| Compound | Space group | Case | Method | Remark | Thermopower at 300 K for a doping level of 1e+18 cm⁻³ [μV K⁻¹] | Thermopower at 300 K for a doping level of 1e+19 cm⁻³ [μV K⁻¹] | Thermopower at 300 K for a doping level of 1e+20 cm⁻³ [μV K⁻¹] | Thermopower at 300 K for a doping level of 1e+21 cm⁻³ [μV K⁻¹] |
|---|---|---|---|---|---|---|---|---|
| Ba1 F1 P1 Zn1 | P4/nmm, tetragonal | p-type carriers | HSE06+SOC | - | 577 | 381 | 197 | 44 |
| BiZnF₅ (bismuth zinc fluoride) | C2/c, monoclinic | free carriers (electrons) | HSE06+SOC | - | -581 | -384 | -195 | -59 |
| t-zirconia | - | free carriers (electrons) | r2SCAN+SOC | - | -491 | -296 | -123 | -43 |
| DyAuGe | P63mc | electrons | r2SCAN+SOC | The undoped crystal's own electrons and holes change the coefficient by 10 μV/K or more up to 10²¹ per cm³ at 300 K, up to 10²¹ at 600 K and up to 10²¹ at 900 K, and the second set's often at heavier doping and lower temperature too. Those values hang on the overlap, and on giving electrons and holes the same relaxation time. r2SCAN can close a real gap. In the DFT code and without spin-orbit coupling, HSE06 gives these bands no gap | -33 | -34 | -47 | -68 |